{"compound": "bare Co(0001) surface", "system": "surface Co atom (bonded to 9 Co, and to 2 C of the adsorbate; 0.1 Å above the adsorbate-free surface's top heavy atom; one of 2 alike) beside intact adsorbed Pt(MeCp)Me3, adsorbed at a surface density of 1.19 × 10¹⁴ per cm²", "method": "r²SCAN ΔSCF on r²SCAN+rVV10 geometries", "remark": "its lab check passed, but had no case like this; its calibration, in a metal, may not carry over; at best metastable, as a reacted form is lower; about the mean of a spin-split line", "EB(Co 2p3/2) (EF = 0, calibrated to one experimental line) [eV]": 778.26}